C54 TiGe2 (Fddd)
functional: r2SCAN+DMFT at 600 K with a fixed double counting, paramagnetic
gap in the paramagnetic DMFT spectral function: 0.0 eV
DMFT mass renormalization: 1.12
DMFT-calculated electronic heat capacity coefficient per f.u.: 2.7 mJ/(mol K²)
largest equal-time local moment along one axis in DMFT: 1.60 μB
largest long-lived local moment of the paramagnet along a single axis from dynamical mean-field theory: 0.07 μB
experiment: band gap = 0 eV (metallic, no gap)

BaMg2N2 (P-3m1, #164)
functional: HSE06
calculated electronic band gap: 1.93 eV

perovskite CaMoO3
functional: r2SCAN
net magnetization: 0.00 μB per atom

BaAl2Te4 (P4/nbm)
functional: diffusion Monte Carlo on cohesion (with LDA's fixed nodes)
E_coh (DMC): 3.83 eV per atom

orthorhombic HCl
functional: HSE06
calculated electronic band gap: 7.27 eV

rock-salt SrTe (Fm-3m)
functional: r2SCAN
cell volume per atom: 37.7 Å^3/atom

Ba3Mn2O8 (R-3m)
functional: DFT (HSE06)
energy gap Eg of the HSE06 starting point for one-shot GW: 3.51 eV

HfNb5C6 (C2/m, #12)
functional: r2SCAN
density: 8.66 g cm⁻³
ΔE vs. competing phases: 4 meV atom⁻¹
cohesive energy: 7.74 eV per atom
density of states at the Fermi energy: 0.33 per eV per atom

La4N2Cl (R-3m, #166)
functional: r2SCAN+rVV10
net magnetization: 0.00 μB per atom

ordered Mg0.5Cd0.25Zn0.25S (I-42m, #121)
functional: r2SCAN+rVV10
formation enthalpy: -1.25 eV per atom

Al3BC3 (P6_3/mmc, #194)
functional: HSE06
calculated smallest valence-to-conduction band separation at the same k-point: 3.23 eV

(02-21)-oriented Mn3FeSi4 surface (R3, #146)
functional: r2SCAN
surface energy: 2.04 J m-2

CuAlGeS4 (I-4, #82)
functional: AFQMC on the volume (with the RPA's size correction)
B0 (AFQMC): 53 GPa
AFQMC atomic volume: 20.18 Å^3/atom
auxiliary-field quantum Monte Carlo correction to the volume: -1.1 %

Rb4As2S5 (Cc)
functional: r2SCANh
cell volume per atom: 33.8 Å^3/atom

Ba2P7Cl (P2_1/m, #11)
functional: r2SCAN
shear modulus μ: 10 GPa
Young's modulus: 28 GPa

Sr2H3I (P-3m1)
functional: r2SCAN
net magnetization: 0.00 μB per atom

Sr3Ni7N4 (Immm, #71)
functional: r2SCAN
shear modulus μ: 43 GPa
Young's modulus: 113 GPa

(111)-oriented Mg5In3 surface (Fmmm, #69)
functional: r2SCAN
electron work function: 3.88 eV

B1 NaF
functional: r2SCAN+rVV10
net magnetization: 0.00 μB per atom

SrZrNi2As2 (P-3m1)
functional: r2SCAN+rVV10
shear modulus μ: 54 GPa
Young's modulus: 139 GPa

SrPd2Sb2 (P4/nmm), (112) surface
functional: r2SCAN
electron work function: 4.00 eV

LuRuGe (Pnma, #62)
functional: r2SCAN
net magnetization: 0.00 μB per atom

PtAsP (P213)
functional: r2SCAN
density: 9.90 g cm⁻³
ΔE vs. competing phases: 17 meV atom⁻¹
cohesive energy: 4.65 eV per atom

(11-1)-oriented LiSrB3S6 surface (Cc, #9)
functional: r2SCAN+rVV10
surface energy: 0.42 J m-2

(100)-oriented ZrCd7 surface (Fm-3m, #225)
functional: r2SCAN
electron work function: 3.93 eV

LiBiF4 (I41/a)
functional: r2SCAN+rVV10
formation enthalpy: -2.84 eV per atom

Ta4NbGeB2 (I4/mcm)
functional: r2SCAN
shear modulus μ: 165 GPa
Young's modulus: 405 GPa

ordered Cd0.6Zn0.4Te0.2Se0.8 (Imm2, #44)
functional: HSE06+D3
Heyd–Scuseria–Ernzerhof (HSE06) bulk modulus B: 57 GPa
G_HSE06: 19 GPa
Young's modulus calculated with HSE06: 52 GPa
mean sound velocity vm: 2.063 km/s
minimum single-crystal shear modulus G_min: 11.0 GPa

Sc2MoO6 (P4_2/mnm, #136)
functional: r2SCAN
shear modulus μ: 89 GPa
Young's modulus: 233 GPa

HfMnFe4 (F-43m, #216)
functional: r2SCAN
highest magnetic moment on any atom: 3.61 μB
saturation magnetisation μ_0M_s: 1.67 T
absolute DOS spin polarization at EF: 3 %
ferromagnetic stabilization energy relative to the lowest competing magnetic order: 131 meV per magnetic atom

SiSeS (P21/c)
functional: r2SCAN
formation enthalpy: -0.64 eV per atom

BaYCuFeO5 (P4mm, #99)
functional: r2SCAN
highest magnetic moment on any atom: 3.56 μB
saturation magnetisation μ_0M_s: 0.00 T
ferromagnetic stabilization energy relative to the lowest competing magnetic order: -153 meV per magnetic atom